Calculations on rhombohedral Tl2O6BrCl in R3m with PBEsol yield a static dielectric constant of 18.4.